First-principles data

crystal, space group, functional, remark, highest Γ-point phonon frequency [cm⁻¹]
wurtzite-stannite ZnAg2SiS4, -, PBEsol+D3, without LO-TO splitting, 551
Ge3N2, R-3m, HSE06, without LO-TO splitting, 592
tetragonal Mo3Hf, #123, PET-OMAD-S (machine-learned potential), without LO-TO splitting, 235
trigonal Sc2O2S, #164, PBEsol, without LO-TO splitting, 506